PdRb2ICl5 in I4mm, #107 was studied in HSE, where its calculated band-gap energy equals 1.6 eV.
YLiB2C6 in P-6m2, #187 was studied in r²SCAN, where its ΔHf equals -0.2 eV per atom.
niobium(V) iodide in P-1, #2 was studied in r²SCAN+D4, where its ΔHf equals -0.5 eV per atom. Measurements on NbI5 (phase not stated) find a formation enthalpy of -268.6 kJ/mol (298 K).
2H-tungsten(IV) sulfide was studied in rev-vdW-DF2, where its crystallographic density Dx equals 7.61 g/cm^3 and its formation energy with respect to competing phases equals -893 meV per atom. Measurements on it find a density of 7.5 g/cm³ (hexagonal, 298 K).
Within r²SCAN+rVV10, ZrMg2I6 in P-3m1, #164 is found to have a volume of 34 Å³/atom.
Within GGA-PBE, AlKSeS in Cc, #9 is found to have a magnetic moment per atom of 0.0 μ_B/atom.
Within r²SCAN+rVV10, Nd4Sb3 in I-43d, #220 (remark: 4f moments left out) is found to have a magnetic moment per atom of 0.0 μ_B/atom.
Within r²SCAN+rVV10, Hg3Te2S in C2, #5 is found to have a crystallographic density Dx of 8.50 g/cm^3, a formation energy with respect to competing phases of 25 meV per atom and an atomisation energy per atom of 1.88 eV per atom.
Fe3RbO5 in R32, #155 was studied in r²SCAN, where its crystallographic density Dx equals 5.17 g/cm^3, its formation energy with respect to competing phases equals 44 meV per atom and its atomisation energy per atom equals 4.90 eV per atom.
BaPO3F in Pnma was studied in r²SCAN+rVV10, where its magnetic moment per atom equals 0.0 μ_B/atom.
LaOS in Cmce, #64 was studied in GGA-PBE, where its crystallographic density Dx equals 5.26 g/cm^3, its formation energy with respect to competing phases equals -2 meV per atom and its atomisation energy per atom equals 6.11 eV per atom.
Co3NTe in Fd-3m was studied in GGA-PBEsol, where its volume equals 12 Å³/atom.